DFT results

Task: estimate the transition-state theory on HSE06-D3(BJ)//r2SCAN+rVV10 result for the reaction O-H* + HfCl4 → O-HfCl3* + HCl at a full inhibitor layer of trimethoxy(propyl)silane (bound by Si(nPr)(OMe)3 + H* → SiC5H13O2* + CH4O; 2.8 per nm²) on a-SiO2 with a surface OH coverage of 4.1 per nm² (surface cell area 1.45 nm², p = 10 Pa) (remark: not checked against measurements; an unconfirmed saddle; one patch of a glass that a learned potential made; the slab has a lower form; with estimated vibrations).
Answer: activation energy for reaction out of the adsorbed state from the Arrhenius equation at 250 °C 1.07 eV, log10 of the rate constant from the adsorbed state in s⁻¹ at 250 °C 2.8, log10(k_−1/s⁻¹) for the reverse step at 250 °C 10.0 and log10 of the reaction probability at 250 °C -7.2